{"formula": "Si: silicon with 1 O and 1 H added, and 1 Si removed, in charge state −1, structure 40559c", "xc": "PBEsol", "energy relative to the initial configuration [eV]": -0.64}